Computed values

Task: estimate the HSE06 result for CaAg2IrF8 (P2/m).
Answer: DOS within ~0.4 eV of E_F 0.063 states/eV per atom, spin polarisation of the electronic states near the Fermi level -29.71 % and highest spin moment of any atom 0.623 μB